RhAl (No. 221), Mn solute, chemical potentials bounded by the elemental phases or spontaneous vacancy formation, competing compounds not considered; RPBE on r2SCAN geometries (remark: the same calculation in r2SCAN missed its lab check; this route is in doubt); equilibrium activation energy for diffusion by the Rh vacancy mechanism, relative to its most stable site (Rh-rich limit): 6.74 eV; equilibrium activation energy for diffusion by the Rh vacancy mechanism, relative to its most stable site (Al-rich limit): 3.10 eV